First-principles data

Compound, Space group, Theory, Result
Ca5As3, P63/mcm, r2SCAN+rVV10, 4s orbital population per As atom (occupied states) 1.8; normalized first moment of the occupied As 4s projected density of states about EF -10.87 eV; 4p orbital population per As atom (occupied states) 4.9; normalized first moment of the occupied As 4p projected density of states about EF -2.80 eV
MnFe2PtN, P4/mmm, r²SCAN, 2p orbital population per N atom (occupied states) 4.4; normalized first moment of the occupied N 2p projected density of states about EF -6.40 eV